r2SCAN predicts that NbCo4Be2Si2 in P4/nmm has a ΔE_f of -0.49 eV/atom. r2SCAN+U gives Lu3Ni2TaO9 in P212121 a ΔE_f of -3.06 eV/atom. r2SCAN+U+rVV10 gives CoMnO2 in Pna2_1 a ΔE_f of -1.56 eV/atom. r2SCAN predicts that BaMg2As2 in I4/mmm has a ΔE_f of -1.12 eV/atom. r2SCAN gives ScPtSi in P-6m2 a ΔE_f of -1.20 eV/atom. r2SCAN gives Cd3Sb5O14 in R-3m a ΔE_f of -1.45 eV/atom. PBE predicts that T2-phase Ta5GeB2 has a ΔE_f of -0.59 eV/atom. PBE gives RbNaO in P4/nmm a ΔE_f of -1.04 eV/atom. r2SCAN+rVV10 gives Hf(TeO3)F2 in P-1 a ΔE_f of -2.74 eV/atom. r2SCAN gives Li2SrSiO4 in P3_121 a ΔE_f of -2.90 eV/atom. r2SCAN gives Ba2FeP2 in Ibam a ΔE_f of -0.97 eV/atom. PBE gives Na2CuAs in Cmcm a ΔE_f of -0.38 eV/atom. PBE+D3 predicts that ordered Li2Sr0.5Ca2.5 in R-3m has a ΔE_f of 0.03 eV/atom. r2SCAN+rVV10 gives RbCl in Pm-3m a ΔE_f of -2.28 eV/atom. In the lab, RbCl (Fm-3m) shows a formation enthalpy of -430.5 kJ/mol (298 K). r2SCAN gives KBaRh4As4 in Cmmm a ΔE_f of -0.83 eV/atom. PBE predicts that La3Sn in Pm-3m has a ΔE_f of -0.48 eV/atom. r2SCAN+rVV10 predicts that W3Se2Br12 in C2/m has a ΔE_f of -0.55 eV/atom. r2SCAN+rVV10 predicts that LiCrVSe3 in R-3 has a ΔE_f of -1.09 eV/atom. HSE06 predicts that LaLuO2F2 in P21 has a ΔE_f of -3.95 eV/atom. r2SCAN+rVV10 gives Zn2AuGaTe4 in I-42m a ΔE_f of -0.37 eV/atom. r2SCAN+U gives Rb2MnBr5 in P4/mmm a ΔE_f of -1.30 eV/atom. r2SCAN+rVV10 predicts that ReMn3H6 in R-3m has a ΔE_f of 0.07 eV/atom. r2SCAN gives ZnIn2SnN4 in I-42m a ΔE_f of -0.07 eV/atom. r2SCAN predicts that Nb3Bi2 in R-3m has a ΔE_f of 0.01 eV/atom.